Calculated properties

Formula	Case	Functional	Remark	N-H bond distance, charge state 0 [Å]	Harmonic wavenumber of the N-H stretching vibration for charge state 0 [cm-1]	Anharmonically corrected N-H stretching frequency, q = 0 [cm-1]	Harmonic N–²H stretching frequency, charge state 0 [cm-1]	Anharmonic fundamental N–²H stretch wavenumber, charge state 0 [cm-1]
Ga dangling bond (backed by three N) with added NH2 near the interface of Al2SiO5 on GaN(0001)	0.8 Å into the GaN from interface 1, the Ga face, (0001), of GaN against Al2SiO5	r²SCAN	one site in one model; the passivant also bonds to other atoms; its depth differs with its charge; this method missed its lab check	1.013	3518	3367	2571	2489
Ge dangling bond (backed by three Ge) with added NH2 near the GeO2/Ge(001) interface	0.8 Å into the Ge from interface 1	r²SCAN	one site in one model; this method missed its lab check	1.016	3503	3358	2560	2482